## gamma′-TiCo3, antimony-for-cobalt substitution (Sb_{Co}), 1 in 24
PBEsol results
remark: doubtful
substitutional energy: -0.50 eV

## Nb2 Pd1 Te6, tin-for-niobium substitution (Sn_{Nb}) in a sheet, 1 in 6
PET-OMAD-S (machine-learned potential) results
substitutional energy: 2.24 eV

## L12 TiAl3, bismuth-for-titanium substitution (Bi_{Ti}), 1 in 8
r2SCAN+SOC results
substitutional energy: 4.79 eV

## Ru3Co4Ge2Si2 (P3m1), Fe substituting for Ru (7-fold site), 1 in 9
r²SCAN results
substitutional energy: -0.03 eV

## monoclinic Fe1 Ru5 Sc6 (C2/m, #12), osmium-for-ruthenium substitution (Os_{Ru}) (site 1 of 3), 1 in 10
HSE06 results
remark: doubtful: it includes the strain energy of another functional's geometry
substitutional energy: 0.53 eV

## Ti3Pt (Pm-3n), Ir substituting for Pt, 1 in 8
PET-MAD-S 1.6 (machine-learned potential) results
substitutional energy: 0.18 eV

## tetragonal Ca1 Co2 P1 Si1 (I4mm, #107), ruthenium-for-cobalt substitution (Ru_{Co}), 1 in 10
SevenNet-0 (machine-learned potential) results
substitutional energy: -0.06 eV

## Na2GeSe3 (P21/c), P substituting for Se (site 2 of 3), 1 in 12
r²SCAN results
substitutional energy: 2.34 eV

## trigonal Al3 Cu2 Ni1 Zr3 (P31m, #157), zinc-for-copper substitution (Zn_{Cu}), 1 in 6
PBEsol results
substitutional energy: -0.14 eV

## monoclinic B6 P5 Sb1 (Cm, #8), sulfur-for-phosphorus substitution (S_{P}) (site 4 of 5), 1 in 10
PET-OMAD-S (machine-learned potential) results
substitutional energy: 1.12 eV

## chalcopyrite CuGaTe2, chromium-for-gallium substitution (Cr_{Ga}), 1 in 10
MACE-MPA-0 (machine-learned potential) results
substitutional energy: 1.23 eV

## Ta3Al2C (P4132), Ga substituting for Al, 1 in 8
SCAN results
remark: doubtful: it includes the strain energy of another functional's geometry
substitutional energy: 0.01 eV

## tetragonal Fe5 Si1 (P4/mmm, #123), arsenic-for-silicon substitution (As_{Si}), 1 in 4
PBEsol results
substitutional energy: 1.30 eV

## triclinic Al2 Se3 Te1 Zn1 (P1, #1), copper-for-zinc substitution (Cu_{Zn}), 1 in 5
PBEsol results
substitutional energy: 1.47 eV

## trirutile MgTa2O6, rhenium-for-tantalum substitution (Re_{Ta}), 1 in 8
r2SCAN+rVV10 results
substitutional energy: 5.80 eV

## SrWO4 (C2/c), Ti substituting for W, 1 in 4
SOGGA11 results
remark: doubtful: it includes the strain energy of another functional's geometry
substitutional energy: 3.32 eV